Simulation summary

When tetragonal BeHg2Zn2Se5 (I-4m2) is calculated with PET-OMAD-S (machine-learned potential), the frequency of the lowest Γ-point optical mode (negative values denote imaginary frequencies) is 26.94 cm⁻¹, the lattice thermal conductivity (κxx + κyy + κzz)/3 at 300 K is 2.171 W m-1 K-1, the 300 K lattice thermal conductivity (LTC) transverse to the c axis is 2.667 W m-1 K-1 and the orientation-averaged phonon thermal conductivity at 300 K for isotopically pure material is 2.199 W m-1 K-1.

When rhombohedral InAlPSb (R3m) (uniaxially strained by +2.4% along [1-100]) is calculated with DFT-PBEsol (remark: doubtful: differences from other cells or methods may come from unequal k-meshes, smearings or other settings), the frequency of the lowest Γ-point optical mode (negative values denote imaginary frequencies) is 30.12 cm⁻¹.

When trigonal Zn6SeTe5 (P3m1) is calculated with Stillinger-Weber (force field), the frequency of the lowest Γ-point optical mode (negative values denote imaginary frequencies) is 29.99 cm⁻¹.

When D022 VAl3 (I4/mmm) (+2.25% shear strain between [100] and [001]) is calculated with DFT-HSE06, the frequency of the lowest Γ-point optical mode (negative values denote imaginary frequencies) is 226.5 cm⁻¹.

When Cd3ZnTe4 (Amm2) is calculated with PBE0-1/3, the frequency of the lowest Γ-point optical mode (negative values denote imaginary frequencies) is 32.65 cm⁻¹.

When orthorhombic RbLiCu2Br4 (I222) is calculated with PET-OMAD-S (machine-learned potential), the frequency of the lowest Γ-point optical mode (negative values denote imaginary frequencies) is 26.60 cm⁻¹.

We ran r²SCAN+D3(BJ) on orthorhombic SrO4Br2 (Ccce) (lattice fixed to that of SrO4Cl2) and found that its frequency of the lowest Γ-point optical mode (negative values denote imaginary frequencies) is 74.87 cm⁻¹.

We ran DFT-PBEsol on tetragonal CaLiAs (I4/mmm) and found that its frequency of the lowest Γ-point optical mode (negative values denote imaginary frequencies) is 83.93 cm⁻¹.

We ran DFT-r2SCAN on tetragonal Sr2BaIn (P4mm) and found that its frequency of the lowest Γ-point optical mode (negative values denote imaginary frequencies) is 49.95 cm⁻¹.

When trigonal Cd2ZnS2Te (P3m1) is calculated with DFT-PBEsol, the frequency of the lowest Γ-point optical mode (negative values denote imaginary frequencies) is 30.34 cm⁻¹, the lattice thermal conductivity (κxx + κyy + κzz)/3 at 300 K is 2.725 W m-1 K-1, the 300 K lattice thermal conductivity (LTC) transverse to the c axis is 2.808 W m-1 K-1, the lattice thermal conductivity κL along c at 300 K is 2.559 W m-1 K-1 and the orientation-averaged phonon thermal conductivity at 300 K for isotopically pure material is 2.765 W m-1 K-1.

When stannite-type Cu2HgGeS4 (uniaxially strained by -2.25% along [110]) is calculated with MACE-MPA-0 (machine-learned potential), the frequency of the lowest Γ-point optical mode (negative values denote imaginary frequencies) is 40.42 cm⁻¹.

When anatase (TiO2) (uniaxially strained by +1.5% along [100]) is calculated with PBEsol+U, the frequency of the lowest Γ-point optical mode (negative values denote imaginary frequencies) is 166.0 cm⁻¹, the mean electronic dielectric constant ε∞ is 6.103 and the n∞ (orientational average) is 2.470. When unstrained TiO2 (anatase, I41/amd) is measured, the electronic permittivity is 6.25 (at 600 nm) and the refractive index is 2.55 (visible).

When tetragonal Li4BaN2 (I4_1/amd) is calculated with PET-OMAD-S (machine-learned potential), the frequency of the lowest Γ-point optical mode (negative values denote imaginary frequencies) is 56.99 cm⁻¹.

When CaTiPt2Al (I-4m2) is calculated with DFT-PBEsol, the frequency of the lowest Γ-point optical mode (negative values denote imaginary frequencies) is 104.9 cm⁻¹.

We ran PET-OMat-S (machine-learned potential) on PbGe4 (R3m) (remark: metallic, and in good metals electrons carry most of the heat; the lattice part leaves out scattering by electrons, so may be too high) and found that its frequency of the lowest Γ-point optical mode (negative values denote imaginary frequencies) is 23.32 cm⁻¹, its lattice thermal conductivity (κxx + κyy + κzz)/3 at 300 K is 4.604 W m-1 K-1, its 300 K lattice thermal conductivity (LTC) transverse to the c axis is 6.138 W m-1 K-1, its lattice thermal conductivity κL along c at 300 K is 1.536 W m-1 K-1 and its orientation-averaged phonon thermal conductivity at 300 K for isotopically pure material is 4.899 W m-1 K-1.

We ran DFT-r2SCAN on monoclinic AlGa2P2Sb (Cm) (+2% isotropic strain within the (100) plane) and found that its frequency of the lowest Γ-point optical mode (negative values denote imaginary frequencies) is 80.28 cm⁻¹.